Calculated properties

B2GP-PLYP-D3(BJ)//ωB97X-D3(BJ) run on the gas-phase dissociation AcOtBu → (CH3)3COC(O)CH2 + H, parent molecule: tert-butyl acetate (remark: not checked against measurements) finished: ΔE_diss(0 K) = 4.11 eV